compound & space group & functional & result \\
\hline
FeRu & Pm-3m & PW91 & near-Fermi-level density of states (DOS, window half-width ≈ 0.2 eV) 1.393 states/eV per atom; mean carrier speed at the Fermi energy 3.781 10⁵ m/s; spin polarization near E$_{F}$ -19.44 %; shear modulus (VRH average) 92.11 GPa; Hill Young's modulus E$_{H}$ 243.0 GPa; single-crystal elastic constant C11 282.7 GPa \\
Al1 Ta1 & Cmmm & r2SCAN & near-Fermi-level density of states (DOS, window half-width ≈ 0.2 eV) 0.358 states/eV per atom \\